Compound, Space group, System, Method, Remark, Result
Si3N4, -, "PKA on the N sublattice, β-Si3N4 structure, on a threefold axis, bonded to 3 Si, 182-atom cell at 0 K, kicked about 3° off [-1010], 50° from pointing at a bonded neighbour, on a line that passes 1.3 Å from the Si atom 1.1 Å ahead, one trajectory after a recoil of 14.3 eV", r2SCAN meta-GGA, not checked against measurements, maximum potential energy along the trajectory relative to the perfect crystal 12.37 eV
AlN, P63mc, "PKA on the N sublattice, wurtzite structure, bonded to 4 Al, 192-atom cell at 0 K, kicked about 3° off [11-20], 38° from pointing at a bonded neighbour, on a line that passes 0.2 Å from the N atom 3.1 Å ahead, one trajectory after a recoil of 20.6 eV", r2SCAN molecular dynamics, -, E_pot(t = 292.53 fs) − E_pot(perfect crystal) 13.01 eV